Calculations on H/Cl-terminated Si(111) (H:Cl = 2:1, ε = +0.5%) with DFT-PBEsol (remark: counted from the hydrogen-terminated face) yield an added surface stress of 0.0283 N/m.